First-principles data

CCSD(T)//ωB97X-D3(BJ) gives the gas-phase dissociation GeMeBr2 → GeMeBr + Br (remark: not checked against measurements) a bond strength (BDE, 0 K) of 1.99 eV.